DFT-HSE06 run on O on S's site in free-standing monolayer GeS (puckered) (remark: such values missed their lab check) finished: acceptor level (-/0) above E_v = 2.46 eV, acceptor level (-/0) below E_c = -0.01 eV, vacuum-referenced (0/-1) charge transition level = -3.13 eV